Simulation summary

compound, space group, system, method, result
Ca₄Sc₃N₅, "R-3m, rhombohedral", -, "r2SCAN+rVV10, harmonic", "lowest optical phonon frequency ω_opt(Γ) in r2SCAN (< 0 if imaginary) 13 1/cm; max. phonon frequency at q = 0 (r2SCAN, without NAC) 608 1/cm; softest cell-doubling zone-boundary phonon in r2SCAN (imaginary frequencies given as negative) 8 1/cm; r2SCAN imaginary soft-mode frequency (most negative value, 0 if none) 0 1/cm; maximum phonon energy ħω_max (r²SCAN) 608 1/cm; phonon DOS centroid (r2SCAN) 313 1/cm"
Cs₂Co₃NbS₄, "C222, orthorhombic", -, DFT-r2SCAN, theoretical density 5.16 g/cm³; signed distance to the hull of all other phases (positive above) 174 meV per atom; cohesive energy 4.22 eV per atom; DOS at E_F 0.28 per eV per atom
Ra2HfO4, I4/mmm, start: HSE06, G0W0 from HSE06 (with r2SCAN's spin-orbit coupling added), "minimum direct G0W0 band gap with spin-orbit coupling (HSE06 starting point) 5.70 eV; minimum direct gap minus fundamental gap (G0W0 on HSE06, with spin-orbit coupling) 0.07 eV"
Zr₆SiTe₂, "Pnma, orthorhombic", element: Te, "a learned potential, harmonic, on a structure that the potential relaxed and DFT didn't", "lowest zone-center optical phonon frequency (MLIP, imaginary shown as negative) 44 1/cm; ML-potential frequency of the top Gamma-point phonon excluding the LO shift 365 1/cm; lowest cell-doubling zone-boundary phonon frequency (MLIP, imaginary modes shown as negative) 24 1/cm; most negative phonon frequency (MLIP, 0 if no imaginary modes) 0 1/cm; highest phonon wavenumber calculated with a machine-learning force field 366 1/cm; first moment of the normalised phonon DOS from a machine-learned potential 170 1/cm"